Computed values

| Compound | Case | Method | Remark | Average adsorption energy per O atom relative to H2O(g) − H2(g), negative if exothermic [eV] |
|---|---|---|---|---|
| layer of atomically adsorbed O on the TiSi(210) face terminated by both Si and Ti | axes b < c < a, 10.3 O atoms/nm² | BEEF-vdW on rescaled rev-vdW-DF2 geometries | the same calculation in rev-vdW-DF2 missed its lab check on pure metals | -1.30 |